First-principles data

Q: What does PBEsol give for Bi6Cu2SiGeSe14 in P3?
A: The mixing energy relative to Bi<sub>3</sub>CuSiSe<sub>7</sub> and Bi<sub>3</sub>CuGeSe<sub>7</sub> in the P63 structure is 0.191 meV/atom.